Computed values

Q: What does DFT-PBEsol give for Ti6In2O (P-3m1, no. 164) (started as C2/m)?
A: The density of states within about 0.2 eV of the Fermi level is 1.112 states/eV per atom and the energy relative to the P-3m1 structure is 0.00 meV/atom.

Task: estimate the PBEsol+D3 result for Cu6GaSb (Pmm2) (+4.5% shear strain between [001] and [100]).
Answer: density of states within about 0.2 eV of the Fermi level 0.270 states/eV per atom